Computed values

We ran RPBE//r²SCAN+rVV10 on the reaction Zr(HCOO)* + F* + HCOOH(g) → Zr(HCOO)2* + HF(g) at the added Zr atom (originally bonded to 6 F) on (100) surface of β-ZrF4 with one ZrF4 unit added (surface unit cell of 1.54 nm²) (remark: not checked against measurements) and found that its reaction energy of the ligand's uptake is 0.23 eV.